* Pd diffusion in bulk Ru: RPBE (remark: the same calculation in r2SCAN missed its lab check) activation energy for diffusion (including any defect formation energy) 4.63 eV
* sapphire (Al2O3), Pt_i defect, charge +1, spin 1/2, about C1 symmetry, nucleus: O with 4 Al at 1.91 to 2.06 Å and 1 Pt at 2.23 Å, 2.23 Å from the atom with the most spin: DFT-HSE06 p-orbital spin population in the atom's PAW sphere 0.066 electrons